SCAN+rVV10 gives NaIn<sub>2</sub>I<sub>3</sub> [Immm] (biaxially strained by -1.5% in the (010) plane) a strain energy per atom of 2.509 meV/atom and an average in-plane stress (tensile positive) of -0.790 GPa.
PBEsol gives Cs<sub>2</sub>SrSnTe<sub>4</sub> [I-42m] a C<sub>13</sub> of 8.58 GPa, a C<sub>33</sub> of 38.22 GPa, a C<sub>44</sub> of 3.81 GPa, a ν<sub>VRH</sub> of 0.359, a polycrystalline P-wave velocity of 2.045 km/s and a speed of sound (shear waves, polycrystal) of 0.959 km/s.
PBEsol predicts that Ba<sub>2</sub>Cd<sub>2</sub>O<sub>2</sub>SeTe [P3m1] has a C<sub>13</sub> of 30.70 GPa, a C<sub>33</sub> of 56.32 GPa, a C<sub>44</sub> of 21.12 GPa, a ν<sub>VRH</sub> of 0.314, a polycrystalline P-wave velocity of 3.532 km/s and a speed of sound (shear waves, polycrystal) of 1.841 km/s.
PBEsol+D3(BJ) gives Mg3NSb [Pm-3m] (at 6 GPa) a volume per atom of 14.8 Å^3/atom.
r2SCAN gives Ba3Sc2S6 [I4/mmm] a lowest optical phonon frequency at Γ (imaginary shown as negative) of 44.35 cm-1, a mean high-frequency relative permittivity of 5.224 and an isotropically averaged refractive index n(λ → ∞) of 2.285.
PBEsol+SOC gives Sc<sub>2</sub>TiSe<sub>4</sub> [Cmmm] a calculated VBM–CBM gap of 0.00 eV.
Experiment gives ZnSe (P63mc) a band gap of 2.8 eV (wurtzite, 300 K, direct). HSE06 predicts that wurtzite ZnSe has a calculated lowest direct band-gap energy E<sub>dir</sub> of 2.463 eV.
HSE12 predicts that W<sub>3</sub>Zn<sub>2</sub>CdAl<sub>6</sub> [Fmmm] has a DOS within ~0.4 eV of E<sub>F</sub> of 0.055 states/eV per atom.
r2SCAN gives DyMn<sub>2</sub>O<sub>6</sub> [P-31m] a maximum local spin moment of 5.012 μ_B.
When HfO2 (phase not stated) is measured, the density is 10.2 g/cm³. PBEsol gives HfO<sub>2</sub> [Pmn2<sub>1</sub>] a cell parameter a of 3.406 angstrom, a unit-cell edge length b of 5.134 angstrom, a length of lattice vector c of 3.790 angstrom, a density ρ of 10.55 g cm⁻³ and a mean nearest-neighbor separation of 2.073 angstrom.
LDA gives Cs2K2ZnBi2 [R-3m] a conduction-band effective mass of 0.19 m0.
RPA@r²SCAN predicts that MoMgZn2 [P4/mmm] has a formation enthalpy of 0.10 eV atom⁻¹.
PBEsol predicts that SrLuZn<sub>2</sub>Ga<sub>2</sub> [P-3m1] has a room-temperature resistivity of 22.6 μΩ-cm.
r²SCAN+rVV10 gives Sn<sub>2</sub>SSe<sub>2</sub>Te [P3m1] a volume per atom of 27.0 Å^3/atom.
r²SCAN+D3(BJ) gives Ti<sub>2</sub>Rh<sub>2</sub>BiAs [P-4m2] a formation enthalpy of -0.78 eV atom⁻¹.
r²SCAN+rVV10 gives La<sub>2</sub>N [P-3m1] a DOS within ~0.2 eV of E<sub>F</sub> of 0.817 states/eV per atom and a mean Fermi speed of 3.532 10⁵ m/s.